Simulation summary

Calculations on a Cd substitutional on Ga (8-fold site) in Co₅Ga₃ intermetallic (No. 65) (1 in 12) with r²SCAN yield an a-axis length of 5.722 Å, a unit-cell edge length b of 8.138 Å, a lattice parameter c of 4.047 Å, a doped-site bond distance d_avg, averaged over the 8 nearest neighbours of 2.576 Å and a change in average atomic volume of 1.749 %.